Computed values

Crystal & Space group & Method & E$_g$^dir − E$_g$ (DD-r2SCANH) [eV] \\
\hline
cubic Zr$_5$O$_4$N$_4$ & F$\bar{4}$3m, no. 216 & DD-r2SCANH with spin-orbit coupling & 0.25 \\
monoclinic CuY$_2$LiSe$_4$ & P2/m, no. 10 & DD-r2SCANH with spin-orbit coupling & 0.30 \\
KZnH3 & C2/c & DD-r2SCANH with spin-orbit coupling & 0.02 \\
tetragonal Cs$_4$TeO$_5$ & I4, no. 79 & DD-r2SCANH with spin-orbit coupling & 0.00 \\
monoclinic Ta$_2$Ti$_2$O$_9$ & C2/c, no. 15 & DD-r2SCANH with spin-orbit coupling & 0.00 \\
orthorhombic MgRb$_2$P$_2$S$_6$ & Pnnm, no. 58 & DD-r2SCANH with spin-orbit coupling & 0.06 \\
Cs4BaCaH8 & Cmmm & DD-r2SCANH with spin-orbit coupling & 0.01 \\
monoclinic Ba$_2$SiTe$_2$S$_2$ & P2$_1$/m, no. 11 & DD-r2SCANH with spin-orbit coupling & 0.28 \\
orthorhombic bismuth tungstate & Pca2$_1$, no. 29 & DD-r2SCANH with spin-orbit coupling & 0.00 \\
orthorhombic Cu$_3$PSeS$_3$ & Pmn2$_1$, no. 31 & DD-r2SCANH with spin-orbit coupling & 0.08 \\
trigonal Cd$_6$Te$_5$S & P3m1, no. 156 & DD-r2SCANH with spin-orbit coupling & 0.00 \\
tetragonal GaZn$_2$PN$_4$ & I$\bar{4}$, no. 82 & DD-r2SCANH with spin-orbit coupling & 0.53 \\
tetragonal ordered AlSb$_{0.5}$As$_{0.5}$ & P$\bar{4}$m2, no. 115 & DD-r2SCANH with spin-orbit coupling & 0.00 \\
O3-ScNaO$_2$ & - & DD-r2SCANH & 0.73 \\
cubic RuTeS & P2$_1$3, no. 198 & DD-r2SCANH with spin-orbit coupling & 0.36 \\
triclinic OsC$_2$O$_2$I$_2$ & P$\bar{1}$, no. 2 & DD-r2SCANH with spin-orbit coupling & 0.14 \\
rhombohedral Zn$_2$Mg$_5$O$_7$ & R$\bar{3}$m, no. 166 & DD-r2SCANH with spin-orbit coupling & 0.00 \\
PbSc2Se4 & Pnma & DD-r2SCANH with spin-orbit coupling & 0.33 \\
Na2Lu4Si9ON16 & Cm & DD-r2SCANH with spin-orbit coupling & 0.69 \\
triclinic GaCd$_5$Li$_7$Ge$_3$O$_{16}$ & P1, no. 1 & DD-r2SCANH with spin-orbit coupling & 0.14 \\
fergusonite lanthanum niobate & C2/c, no. 15 & DD-r2SCANH with spin-orbit coupling & 0.07 \\
orthorhombic Al$_2$MgSiC$_3$ & Pmn2$_1$, no. 31 & DD-r2SCANH & 0.08 \\
rhombohedral ZnSr$_2$O$_2$Se & R3m, no. 160 & DD-r2SCANH with spin-orbit coupling & 0.00 \\
cubic BeMoO$_4$ (beryllium molybdate) & Pm$\bar{3}$n, no. 223 & DD-r2SCANH with spin-orbit coupling & 0.00 \\